formula, space group, method, result
Rh6Mg2C, Fm-3m, DFT (r2SCAN), mean Bader charge (Mg) 1.63 e; mean Bader charge (Rh) -0.43 e; mean Bader charge (C) -0.66 e
HP-KB3O5, C2/c, DFT (r2SCAN), mean Bader charge (K) 0.89 e; mean Bader charge (B) 2.44 e; mean Bader charge (O) -1.64 e
Rh3Ru2Sr2B4, Fmmm, DFT (r2SCAN), mean Bader charge (Sr) 1.37 e; mean Bader charge (Ru) -0.37 e; mean Bader charge (Rh) -0.40 e; mean Bader charge (B) -0.20 e
Ta4AlGe, P4/mcc, DFT (r2SCAN), mean Bader charge (Ta) 0.43 e; mean Bader charge (Al) -0.37 e; mean Bader charge (Ge) -1.36 e
GaTa2, I4/mcm, DFT (r2SCAN), mean Bader charge (Ta) 0.59 e; mean Bader charge (Ga) -1.19 e
PaBa2LiS5, Cmc2_1, r2SCAN+rVV10, mean Bader charge (Li) 0.88 e; mean Bader charge (Ba) 1.48 e; mean Bader charge (Pa) 2.32 e; mean Bader charge (S) -1.23 e
EuIr2B2, Fddd, DFT (r2SCAN), mean Bader charge (Eu) 1.46 e; mean Bader charge (Ir) -0.82 e; mean Bader charge (B) 0.08 e
Al4Ba, I4/mmm, DFT (r2SCAN), mean Bader charge (Ba) 1.15 e; mean Bader charge (Al) -0.29 e
Nb3CoC, Cmcm, DFT (r2SCAN), mean Bader charge (Nb) 1.09 e; mean Bader charge (Co) -1.33 e; mean Bader charge (C) -1.93 e
Ga2FeY8, C2/m, DFT (r2SCAN), mean Bader charge (Y) 1.00 e; mean Bader charge (Fe) -2.84 e; mean Bader charge (Ga) -2.51 e
MgRhPt2B, P4/mmm, DFT (r2SCAN), mean Bader charge (Mg) 1.65 e; mean Bader charge (Rh) -0.38 e; mean Bader charge (Pt) -0.74 e; mean Bader charge (B) 0.21 e
AlB2-type MnB2, P6/mmm, DFT (r2SCAN), mean Bader charge (Mn) 1.02 e; mean Bader charge (B) -0.51 e